1. uncovered (111) face of aluminum, surface Al atom (bonded to 9 Al, and to Al of the adsorbate; 0.1 Å below the adsorbate-free surface's top heavy atom; one of 2 alike) beside the adsorbed product of the step AlCl3 → AlCl2* + Cl*, surface coverage 0.91 nm⁻²: r2SCAN ΔSCF on r2SCAN+rVV10 geometries (remark: its lab check passed, but had no case like this; the product may have lower forms) binding energy of the Al 2p3/2 photoemission line (zero at the Fermi level, calibrated using one measured line) 72.37 eV, Al 2p3/2 core-level shift with respect to the substrate line -0.28 eV, initial-state part of BE(Al 2p3/2) − BE(substrate Al 2p3/2) -0.30 eV, final-state term of ΔEB(Al 2p3/2) relative to the substrate peak 0.02 eV
2. bare AlN(10-10), surface Al atom (bonded to 3 N, and to O of the adsorbate; level with the adsorbate-free surface's top heavy atom; Al-N 1.87 to 1.90 Å, Al-adsorbate O 1.88 Å; one of 3 alike) beside intact adsorbed Mo(CO)6, coverage 1.08 per nm²: r2SCAN ΔSCF on r2SCAN+rVV10 geometries (remark: its lab check passed, but had no case like this; its calibration, in a metal, may not carry over; a bond of the surface opens) binding energy Eb of the aluminum 2p3/2 level with respect to the vacuum level of the surface without adsorbates (calibrated to one measured line) 78.87 eV
3. bare, unpassivated (0001) surface of the α polymorph of Al2O3, surface Al atom (bonded to 3 O, and to C of the adsorbate; 0.3 Å above the adsorbate-free surface's top heavy atom) beside intact adsorbed CF2, surface coverage 0.73 nm⁻²: r2SCAN ΔSCF on r2SCAN+rVV10 geometries (remark: its lab check passed, but had no case like this; its calibration, in a metal, may not carry over; at best metastable, as a reacted form is lower) binding energy Eb of the aluminum 2p3/2 level with respect to the vacuum level of the surface without adsorbates (calibrated to one measured line) 78.69 eV
4. bare (010) β-Ga2O3, Al atom (in AlCl2; bonded to 2 Cl, and to 2 O of the surface) of reacted AlCl3 (split into AlCl2 (on Ga and O) and Cl (on Ga)), surface coverage 0.73 nm⁻²: HSE06 ΔSCF on r2SCAN+rVV10 geometries (remark: its lab check passed, but had no case like this; the surface is metastable, as it has a lower form; its calibration, in a metal, may not carry over; other products may be lower) binding energy Eb of the aluminum 2p3/2 level with respect to the vacuum level of the surface without adsorbates (calibrated to one measured line) 80.81 eV
5. F-terminated monoclinic HfO2(001) (7.6 bridging F/nm²), Al atom (bonded to 3 Cl, and to O of the surface) of intact adsorbed AlCl3, surface coverage 0.95 nm⁻²: PBEsol ΔSCF on r2SCAN+rVV10 geometries (remark: its lab check passed, but had no case like this; one of several forms of this termination; the surface is metastable, as it has a lower form; its calibration, in a metal, may not carry over) binding energy Eb of the aluminum 2p3/2 level with respect to the vacuum level of the surface without adsorbates (calibrated to one measured line) 80.48 eV
6. F/Si(100)-(2×1) (1 ML, one F per dimer atom), Al atom (bonded to O and 2 C, and to F of the surface) of intact adsorbed AlMe2(OiPr), surface coverage 0.85 nm⁻²: r2SCAN ΔSCF on r2SCAN+rVV10 geometries (remark: its lab check passed, but had no case like this; its calibration, in a metal, may not carry over; at best metastable, as a reacted form is lower) binding energy Eb of the aluminum 2p3/2 level with respect to the vacuum level of the surface without adsorbates (calibrated to one measured line) 80.33 eV
7. bare Co(0001), Al atom (bonded to 2 C, and to 3 Co of the surface) of intact adsorbed AlEt3, coverage 1.19 per nm²: RPBE ΔSCF on r2SCAN+rVV10 geometries (remark: its lab check passed, but had no case like this; partly dissociated, with a bond stretched by over 18%; its calibration, in a metal, may not carry over; at best metastable, as a reacted form is lower) binding energy of the Al 2p3/2 photoemission line (zero at the Fermi level, calibrated using one measured line) 72.40 eV
8. (111) face of TiN with NH filling all positions of the missing next nitrogen layer, Al atom (bonded to O and 2 C, and to N of the surface) of intact adsorbed AlMe2(OiPr), surface coverage 1.08 nm⁻²: RPBE ΔSCF on r2SCAN+rVV10 geometries (remark: its lab check passed, but had no case like this; an idealized termination; its calibration, in a metal, may not carry over; the hole is probably overscreened in this small cell) binding energy of the Al 2p3/2 photoemission line (zero at the Fermi level, calibrated using one measured line) 73.07 eV